At the r²SCAN+rVV10 level, the reaction Hf-O-H* + SiMe3(NMe2) → Hf-O-SiMe3* + HNMe2 (next cycle's ligand exchange; following O-H* + HfCl4 → O-HfCl3* + HCl and then O-HfCl3* + H2O → O-HfCl2(OH)* + HCl and then O-HfCl2(OH)* + H2O → O-HfCl(OH)2* + HCl and then O-HfCl(OH)2* + H2O → O-Hf(OH)3* + HCl; the grafted Hf is bonded to one O and one OH of the surface) on α-cristobalite SiO2(101) with 4.9 single silanols per nm² (1.63 nm² cell) (remark: not checked against measurements) shows an adsorption energy before reaction (negative if bound) of -1.01 eV, a reaction energy (from the separated reactants to the separated products) of -1.08 eV, a reaction energy (from the separated reactants to the adsorbed products, before desorption) of -1.37 eV and a desorption energy of the gaseous product of 0.30 eV.

At the HSE06-D3(BJ)//r²SCAN+rVV10 level, the reaction N-H* + MgCp2 → N-Mg(C5H5)* + CpH (first ligand exchange) on Si(100)-(2×1), with one NH2 and one H on each dimer, and every NH2 on the same side of the row (1.18 nm² cell) (remark: not checked against measurements; a ligand has slipped in that state) shows an adsorption energy before reaction (negative if bound) of -1.07 eV.